{"compound": "K₂SCl₄IBr", "space_group": "I4", "method": "PET-OMAD-S (machine-learned potential)", "Γ-point frequency of the computational cell's topmost phonon branch [cm⁻¹]": 334.2, "mixing energy relative to K₂SCl₄Br₂ and K₂SCl₄I₂ in the I4/m structure [meV atom⁻¹]": 3.436}
{"compound": "HfCaNa₂Te₄", "space_group": "P2/m", "method": "HISS+SOC", "theoretical energy band gap [eV]": 0.9}
{"compound": "Au₂Sb", "space_group": "P6₃/mmc", "method": "LDA (VWN)", "density of states N(E) averaged over approximately EF ± 0.2 eV [states/eV per atom]": 0.348}
{"compound": "Mo₃Co", "space_group": "Immm", "system": "uniaxial [001] strain of +1%, laterally clamped", "method": "r2SCAN meta-GGA", "mean nearest-neighbour (NN) spacing [Å]": 2.658, "shortest Co nearest-neighbour distance [Å]": 2.678, "longest Co–neighbour distance in the first coordination sphere [Å]": 3.140}
{"compound": "Rh2CuSi", "space_group": "Immm", "method": "optPBE-vdW", "density of states N(E) averaged over approximately EF ± 0.4 eV [states/eV per atom]": 0.475}
{"compound": "Hg₃S₂Se", "space_group": "C2/c", "method": "r2SCAN meta-GGA", "average distance from the Hg site to its 6 nearest neighbors [Å]": 3.071}
{"compound": "CuNi", "space_group": "Pm3̄m", "method": "r2SCAN+rVV10", "density of states N(E) averaged over approximately EF ± 0.2 eV [states/eV per atom]": 1.384, "average Fermi velocity [10⁵ m/s]": 2.056, "spin polarization near the Fermi level [%]": -72.54, "highest spin moment of any atom [Bohr magnetons]": 0.249}
{"compound": "WMo₂Cr₃B₆", "space_group": "C2", "method": "r2SCAN meta-GGA", "average distance from the Cr site to its 7 nearest neighbors [Å]": 2.259}
{"compound": "TaCa₄SbN₆", "space_group": "C2", "method": "PET-OMat-S+D3(BJ) (machine-learned potential)", "isotropic shear modulus μ (Hill approximation) [GPa]": 47.03, "E_VRH [GPa]": 124.0, "Γ-point frequency of the computational cell's topmost phonon branch [cm⁻¹]": 751.4, "mixing energy relative to Ca₂TaN₃ and Ca₂SbN₃ in the C2/c structure [meV atom⁻¹]": 29.46, "Poisson's ratio νH in the Hill approximation": 0.319, "longitudinal sound velocity vl (polycrystalline) [km s⁻¹]": 6.033}
{"compound": "ZrTiTa2Si2", "space_group": "P4mm", "method": "r2SCAN meta-GGA", "average volume per atom [Å³ per atom]": 17}
{"compound": "Sn₂CdPbTe₄", "space_group": "C2/m", "method": "PET-OMat-S (machine-learned potential)", "remark": "without LO-TO splitting", "top zone-centre optical mode [cm⁻¹]": 109}
{"compound": "AgSn2", "space_group": "I4/mcm", "system": "on the lattice of AgIn2", "method": "DFT-LDA", "density of states N(E) averaged over approximately EF ± 0.2 eV [states/eV per atom]": 0.376}
{"compound": "Ba2RuZnO6", "space_group": "Fm-3m", "system": "+2% uniaxial strain along [111]", "method": "DFT-LDA", "remark": "not the ground state", "magnetic moment per atom [μB per atom]": 0.2}
{"compound": "PdRbCsCl₄", "space_group": "Pmmm", "method": "WC", "formation energy from the elements [eV atom⁻¹]": -1.4}
{"compound": "In₃BN₃P", "space_group": "P3m1", "system": "+2% biaxial strain parallel to (112̄0), zero out-of-plane strain", "method": "r2SCAN+SOC", "elastic strain energy [meV atom⁻¹]": 12.18, "mean in-plane stress σ∥ (positive = tensile) [GPa]": 6.316}
{"compound": "Ta₂AgLiO₆", "space_group": "R3", "method": "HSE06 hybrid DFT", "formation energy from the elements [eV atom⁻¹]": -2.4}
{"compound": "δ-Pd2Al3", "space_group": "P-3m1", "system": "at 1.5 GPa", "method": "r2SCAN meta-GGA", "density of states N(E) averaged over approximately EF ± 0.2 eV [states/eV per atom]": 0.213}
{"compound": "SnAu₂Sc₂Ge", "space_group": "P4̄m2", "method": "DFT-LDA", "average volume per atom [Å³ per atom]": 20}
{"compound": "SnGe", "space_group": "Imm2", "system": "sheared by +2.25% between the [010] and [100] axes", "method": "r2SCAN meta-GGA", "remark": "without LO-TO splitting", "top zone-centre optical mode [cm⁻¹]": 250}
{"compound": "CdPtSc", "space_group": "I4mm", "method": "WC", "density of states N(E) averaged over approximately EF ± 0.2 eV [states/eV per atom]": 0.326, "average Fermi velocity [10⁵ m/s]": 5.419}
{"compound": "LuZrSbO6", "space_group": "P312", "method": "HISS", "theoretical energy band gap [eV]": 5.9}
{"compound": "Bi₂CaO₆", "space_group": "P3̄1m", "system": "-0.5% isotropic strain within the (0001) plane", "method": "BLYP+D3(BJ)", "remark": "doubtful: it relaxed to a cell whose proportions differ from the given one's by over 8%", "theoretical energy band gap [eV]": 0.4}
{"compound": "AlGaTe₃", "space_group": "R3c", "method": "PET-OMAD-S (machine-learned potential)", "remark": "without LO-TO splitting", "top zone-centre optical mode [cm⁻¹]": 255}
{"compound": "CuAl", "space_group": "P6/mmm", "system": "uniaxial [11̄00] strain of +2.4%, laterally clamped", "method": "HSE06 hybrid DFT", "minimum optical phonon frequency ω_min at the Γ point (imaginary modes negative) [cm⁻¹]": 78.27}
{"compound": "InIr₅", "space_group": "P6̄2m", "method": "r2SCAN meta-GGA", "volumetric mass density [g/cc]": 19.54, "mean nearest-neighbour (NN) spacing [Å]": 2.700, "a-axis length [Å]": 4.833, "c-axis length [Å]": 4.520, "average distance from the Ir site to its 12 nearest neighbors [Å]": 2.778}
{"compound": "In₂BAlSb₄", "space_group": "Pm", "method": "PET-MAD-S 1.6 (machine-learned potential)", "isotropic shear modulus μ (Hill approximation) [GPa]": 27.46, "E_VRH [GPa]": 69.89, "Poisson's ratio νH in the Hill approximation": 0.272, "Vickers hardness HV from an empirical formula [GPa]": 4.147, "longitudinal sound velocity vl (polycrystalline) [km s⁻¹]": 4.019, "transverse elastic wave velocity in the polycrystal [km s⁻¹]": 2.248}
{"compound": "Ag2ZnSiS2Se2", "space_group": "C2", "method": "r2SCAN meta-GGA", "formation energy from the elements [eV atom⁻¹]": -0.5}
{"compound": "Pt₂Mg₂Ca", "space_group": "I4/mmm", "method": "HSE06 hybrid DFT", "density of states N(E) averaged over approximately EF ± 0.4 eV [states/eV per atom]": 0.280}
{"compound": "Ag₂SrS₂", "space_group": "P3̄m1", "method": "DFT (PBEsol)", "remark": "without LO-TO splitting", "top zone-centre optical mode [cm⁻¹]": 260}
{"compound": "Ga₂BaSe₂Te₂", "space_group": "Cccm", "method": "r2SCAN meta-GGA", "theoretical Eg^dir [eV]": 1.472}
{"compound": "YAuAgAl", "space_group": "Imm2", "method": "HSE06 hybrid DFT", "average volume per atom [Å³ per atom]": 20}
{"compound": "SrZn2As2", "space_group": "P-3m1", "method": "GW (G0W0 from PBE)", "theoretical energy band gap [eV]": 0.9}